Sr2CoTaO6 (Fm-3m), (211) surface, no spin; r2SCAN; surface energy per unit area: 1.79 J/m^2
Li3Sb2(PO4)3 (P21/c); r2SCAN; crystallographic density D$_x$: 3.49 g/cm3; E$_{hull}$ (compound itself excluded from the hull): 45 meV atom⁻¹; cohesive energy of the solid: 4.91 eV atom⁻¹
AgBi2Te4 (C2/m), (201) surface; r2SCAN+rVV10; surface energy per unit area: 0.31 J/m^2
Lu$_5$Ge$_3$ (Pnma); r2SCAN (remark: the magnetic order is undecided); maximum local magnetic moment: 0.05 Bohr magnetons; spontaneous magnetization: 0.04 T; Fermi-level spin polarization magnitude: 16 %; magnetic energy difference ΔE = E$_{other}$ − E$_{FM}$ (lowest-energy other order): 1 meV per magnetic atom